## (221) VMo₃ surface in Fm-3m
r2SCAN meta-GGA results
surface energy σ: 3.30 J/m^2